Simulation summary

B2S3 (No. 44) by r2SCAN meta-GGA -> magnetic moment per atom 0.00 μB/atom